First-principles data

When monoclinic Li₂Zn₂O₃ [C2/m] is calculated with r²SCAN, the formation energy from the elements is -1.7 eV/atom.
We ran r2SCAN+rVV10 on monoclinic CdP₄ [P2₁/c] and found that its formation energy from the elements is -0.1 eV/atom.
We ran r²SCAN on orthorhombic La₃Au [Cmcm] and found that its formation energy from the elements is -0.5 eV/atom.
We ran GGA-PBE on LaSb3 [Pm-3m] and found that its formation energy from the elements is -0.6 eV/atom.
When tetragonal LiTlSe [P4/nmm] is calculated with HSE, the formation energy from the elements is -0.9 eV/atom.
We ran r²SCAN on CaPdCd [P-62m] and found that its formation energy from the elements is -0.6 eV/atom.
When orthorhombic Ba₂BiBrCl₆ [Immm] is calculated with r2SCAN+rVV10, the formation energy from the elements is -2.2 eV/atom.
When orthorhombic Ba₇In₂SbN₂ [Cmmm] is calculated with r2SCAN+rVV10, the formation energy from the elements is -0.8 eV/atom.
When cubic Ca₂AgGa [Fm3̄m] is calculated with GGA-PBE, the formation energy from the elements is -0.4 eV/atom.
We ran GGA-PBEsol on CaHgBi [F-43m] and found that its formation energy from the elements is -0.5 eV/atom.
When hexagonal ScAuSi [P6₃mc] is calculated with r²SCAN, the formation energy from the elements is -0.8 eV/atom.
When Mg4ZnTe5 [R3m] is calculated with r²SCAN, the formation energy from the elements is -0.9 eV/atom.